First-principles data

WC gives the Cu3NiSi2Sr2 (11-20) surface (No. 156) (10.2 Å thin film) a workfunction of 2.86 eV.
DFT-PBEsol gives the AuFePt2 (110) surface (No. 123) (5.9 Å thin film) a workfunction of 5.33 eV.
DFT-PBEsol gives the AlB2Cr2 (100) surface (No. 65) (8.7 Å thin film) a workfunction of 4.31 eV.
DFT (r2SCAN) gives the AgDyPb (10-10) surface (No. 186) (4.1 Å thin film) a workfunction of 3.89 eV.
MGGAC gives a (11-20)-oriented slab of CuLa2O6Pd (around 8 angstroms thick, outermost oxygen swapped out for selenium) (remark: doubtful: a missing or small moment may come from starting with too little spin, or none) a workfunction of 6.82 eV.
DFT (LDA) gives a (10-11) film of AgCu2Sn4 (about 7 Å thick (on the ordered crystal's own axes), with Bi for the outermost Sn) a workfunction of 4.26 eV.
When Se (gray, P3121) is measured, the work function is 5.9 eV (listed as electronic, not thermal, work function). vdW-DF3-opt1 gives the selenium (111) surface (No. 221) (12.9 Å thin film) a workfunction of 5.26 eV.
r2SCAN+rVV10 gives the (100) surface of LaFeSi2 (Cmcm) (10.3 Å film) a workfunction of 3.73 eV.
BEEF-vdW gives the Mg5NiPd4 (110) surface (No. 123) (8.5 Å thin film) a workfunction of 4.14 eV.
hybrid DFT (HSE06) gives the AsPd2Te (010) surface (No. 14) (12.9 Å thin film) a workfunction of 5.10 eV.
optB88-vdW predicts that the CoLa2O6Pt (010) surface (No. 14) (5.8 Å thin film) has a workfunction of 4.57 eV.
hybrid DFT (HSE06) gives the IrPdRu (11-20) surface (No. 156) (6.8 Å thin film) a workfunction of 4.68 eV.
r2SCAN+rVV10 predicts that the NiSn5Y3 (10-10) surface (No. 189) (19.9 Å thin film) has a workfunction of 3.39 eV.
DFT-PBEsol gives the Ge4Pd2Pt (10-11) surface (No. 166) (13.5 Å thin film) a workfunction of 4.66 eV.
AM05 predicts that the (110) surface of LaZnSi (I41md) (6.0 Å film) has a workfunction of 2.98 eV.
DFT (LDA) gives a (100)-oriented slab of C4MoW3 (t_film ≈ 7 Å, surface ∥ parent {11-20}_hex, V replacing the outermost Mo) a workfunction of 4.44 eV.
DFT-PBEsol gives the C6Hf5Ta (010) surface (No. 12) (4.9 Å thin film) a workfunction of 3.56 eV.
HISS predicts that the (11-20) surface of LaScNi2Si2 (P-3m1) (8.2 Å film) has a workfunction of 3.88 eV.
optB88-vdW gives the (11-20) surface of LaAg2Sn (P63/mmc) (11.9 Å film) a workfunction of 3.89 eV.
DFT (LDA) predicts that the (110) surface of RuIrO4 (I41md) (11.2 Å film) has a workfunction of 5.92 eV.
DFT-PBEsol predicts that the CdHg2Te3 (110) surface (No. 22) (4.5 Å thin film) has a workfunction of 4.51 eV.
hybrid DFT (HSE06) predicts that the Au2GaLa2 (100) surface (No. 127) (3.9 Å thin film) has a workfunction of 3.44 eV.
DFT-PBEsol predicts that a (101)-oriented slab of Au2Ca2La (thickness ≈ 8 Å, indices referred to the ordered cell, Sr substituted for the outermost Ca) has a workfunction of 2.79 eV.
hybrid DFT (HSE06) predicts that the (110) surface of TaCu5 (P4/mmm) (5.7 Å film) has a workfunction of 4.33 eV.
MGGAC gives the GeTaV (100) surface (No. 129) (8.9 Å thin film) a workfunction of 4.39 eV.
DFT (LDA) gives the (110) surface of PtGaAl4 (I41/amd) (4.2 Å film) a workfunction of 4.43 eV.
DFT (r2SCAN) gives the (110) surface of Hf5ZrCo4 (P4/mmm) (8.9 Å film) a workfunction of 4.05 eV.
hybrid DFT (HSE06) predicts that the B4TiZr (11-20) surface (No. 191) (7.7 Å thin film) has a workfunction of 4.21 eV.
r2SCAN+SOC predicts that the (11-20) surface of TiVMo2N4 (P-6m2) (4.2 Å film) has a workfunction of 3.78 eV.
GAM gives the Cr2V3W3 (010) surface (No. 71) (4.3 Å thin film) a workfunction of 4.54 eV.
DFT-PBEsol gives the GeMnNi (001) surface (No. 62) (3.5 Å thin film) a workfunction of 4.30 eV.
DFT (LDA) gives the Ag3Mg4Rh2 (0001) surface (No. 164) (8.4 Å thin film) a workfunction of 4.11 eV.